Sc7Si2Te2 (#44), In_Si, 1 in 6 / r2SCAN meta-GGA / substitution energy E_sub: 1.00 eV
Zn4AgAu5 (#123) / HSE06 hybrid DFT / calculated E_gap: 0.00 eV
Rh5Ru4(100) (#139), 8.0 Å film / DFT (PBEsol) / surface energy γ: 3.02 J/m²
Al5Mo (#182), Mg_Al (site 3 of 3), 1 in 40 / optB88-vdW / mean density of states in a window of roughly ±0.4 eV centred on EF: 0.204 states/eV per atom
TiRh2Si (I4/mmm), (100) surface, 7.8 Å film / r2SCAN meta-GGA / work function φ: 4.25 eV
Na2TiTeO6 (R-3) / r2SCAN+D3(BJ)-ATM / E_form: -2.15 eV per atom
Ga3NiIr2Ti3(10-10) (#189), 18.4 Å film / HSE06 hybrid DFT / work function φ: 4.20 eV
AuPd4Nb5(101) (#123), 11.1 Å film / DFT-LDA / mean density of states in a window of roughly ±0.2 eV centred on EF: 0.952 states/eV per atom